## bare wurtzite ZnO(10-10), recoil ejection of Zn from the surface, kick along the outward normal to the Zn atom, which has 4 Zn-O bonds to the surface and lies 0.84 Å below the highest atom, 1.34 nm² cell at 0 K, one trajectory after a recoil of 14.72 eV
r2SCAN molecular dynamics results
height of the Zn atom above its initial position at 8.18 fs: 0.53 Å
height of the Zn atom above its initial position at 16.66 fs: 1.07 Å
height of the Zn atom above its initial position at 23.97 fs: 1.52 Å
height of the Zn atom above its initial position at 33.31 fs: 2.06 Å
height of the Zn atom above its initial position at 41.88 fs: 2.50 Å
height of the Zn atom above its initial position at 53.62 fs: 3.03 Å